DFT results

Formula & Symmetry & System & Functional & Remark & Result \\
\hline
rhombohedral TiPt$_{2}$Se$_{6}$ & No. 148 & - & r2SCAN+D3(BJ) & - & atomic volume 22.0 A^3/atom \\
triclinic AsPTe$_{2}$S$_{4}$ & No. 1 & (2,2) superlattice & GGA-PBEsol & - & atomic volume 28.4 A^3/atom \\
NbCrB3 & C2/m & 2 + 2 superlattice & SevenNet-l3i5 (machine-learned potential) & - & atomic volume 9.1 A^3/atom \\
tetragonal FePd$_{2}$Cu & No. 123 & - & WC & doubtful: it includes the strain energy of another functional's geometry & ΔE$_{f}$ -0.08 eV/atom \\
trigonal YBiO$_{3}$ & No. 164 & (2,2) superlattice & r2SCAN meta-GGA & - & directionally averaged hole effective mass (harmonic mean) 0.978 m_0; Voigt–Reuss–Hill shear modulus 37.56 GPa; Hill-averaged Young's modulus 103.5 GPa; second-order elastic constant C$_{11}$ 216.8 GPa; second-order elastic constant C$_{12}$ 138.9 GPa; second-order elastic constant C$_{13}$ 102.3 GPa \\
Zn2VSe2S2 & P-4 & 2 + 2 superlattice & SCAN & - & net spin moment 0.14 Bohr magnetons per atom \\
La2Pd4Sb2AsP & P21/m & 2 + 2 superlattice & GGA-PBEsol & - & atomic volume 20.3 A^3/atom \\
monoclinic KZrO$_{3}$ & No. 12 & - & DFT-LDA & doubtful: it includes the strain energy of another functional's geometry & ΔE$_{f}$ -2.82 eV/atom \\